## gas-phase ion-pair formation e⁻ + TeMeCl → TeCl⁻ + CH3⁺ + e⁻
ωB97M-V//ωB97X-D3(BJ) results
remark: not checked against measurements
thermochemical threshold at 0 K: 9.65 eV

## SiO adsorbed on Si-terminated IrSi(011) (axes b < a < c)
detailed balance with unit sticking on optB88-vdW//rev-vdW-DF2 results
remark: the same calculation in rev-vdW-DF2 missed its lab check on binding energies
common logarithm of the desorption rate coefficient k_des in s⁻¹ at 200 °C: -16.0
common logarithm of the desorption rate coefficient k_des in s⁻¹ at 300 °C: -10.3
common logarithm of the desorption rate coefficient k_des in s⁻¹ at 400 °C: -6.3

## peroxo species hosting self-trapped holes (charge state +2) in the amorphous phase of In2O3, average over sites at the VBM
DFT-HSE06 results
remark: a learned potential made the glass; not checked against measurements, and a related check on crystals missed
transition level (0/2+) below Ec: 1.02 eV
transition level (0/2+) above Ev: 0.97 eV

## the reaction Al(acac)I* → Al(acac)* + I* on Al/Ir-terminated IrAl(110), acac: acetylacetonate
r2SCAN+rVV10//rev-vdW-DF2 results
remark: the same calculation in rev-vdW-DF2 missed its lab check; DFT didn't follow the whole path
activation barrier relative to the adsorbed reactant: 0.16 eV

## gaseous Zr(CH2Ph)Cl3⁺, doublet, rearranged, cation of: (benzyl)trichlorozirconium
ωB97X-D3(BJ) results
minimum Zr-Cl distance: 2.300 Å

## decomposition of surface-bound CH3CHCH2 to surface-bound CH3CHCH and hydrogen adatom on W(110)
rev-vdW-DF2 results
remark: this method missed its lab check
activation barrier relative to the adsorbed reactant: 0.28 eV
transition-state level on the energy profile, with the gas-phase reactant as zero: -1.55 eV

## amorphous multicomponent oxide with In, Ga and Zn cations in a mole ratio of 2:1:1, In atom (bonded to 6 O; 3.80 Å from the defect) at an O vacancy (charge +2; the missing O was bonded to 2 In and 1 Ga; nearest metals In at 2.2 Å, Ga at 2.9 Å, Zn at 3.2 Å, In at 3.4 Å and Ga at 3.8 Å)
DFT-r2SCAN results
remark: such values missed their lab check, which had only other elements; a learned potential made the glass; the sign means little, as η is near 1
¹¹⁵In nuclear quadrupole coupling constant (C_Q): 224 MHz
electric-field-gradient (EFG) asymmetry η: 0.94

## 4H-SiC (space group P63mc), Mo on C's site, on the 2b site with 4 Si neighbours at a mean 1.88 Å
r2SCAN with HSE06 band edges results
remark: such peaks were too low in GaN
PL peak position for radiative hole capture by the 0 charge state: 1.55 eV

## gaseous 2-dimethylaminoethanol (Hdmae), C atom (bonded to 2 H, N and C), gas phase, single molecule
RPBE ΔSCF on r2SCAN+rVV10 geometries results
EB(C 1s) (E_vac = 0, calibrated to one experimental line): 291.33 eV
C 1s XPS peak shift in binding energy, referenced to C with 4 bonded H neighbours in CH4 vapour: 0.49 eV

## the gas-phase dissociative ionization e⁻ + SiF2BrI → SiF2Br⁺ + I + 2 e⁻
B2GP-PLYP-D3(BJ)//ωB97X-D3(BJ) results
remark: not checked against measurements
thermochemical threshold at 0 K: 11.58 eV

## alpha-quartz SiO2, defect pair of an Al-on-Si substitution and a C-on-Si substitution, charge -1, C1 symmetry, local vibrational mode: the 5th highest of 5, in a phonon gap
DFT-r2SCAN results
remark: its lab check passed, but had no case like this
harmonic frequency ω: 917 cm⁻¹
vibrational frequency in the harmonic approximation with the defect's C labelled as ¹³C rather than ¹²C: 893 cm⁻¹

## first intermediate in the aqueous cleavage of the Si-O bond of Si(OSiH3)(OH)F-OSiH3 (a cluster model of SiO2) by HF with H3O⁺, 3 further explicit waters, etchant at 1 mol/L, its parts already together, associative path; at this point: adduct
ωB97M-V/SMD//B3LYP-D4 results
Wiberg bond index of the Si–O bond to the leaving group: 0.64
intrinsic atomic orbital partial charge on the central silicon atom: 1.96 e
IAO charge on the leaving O: -0.98 e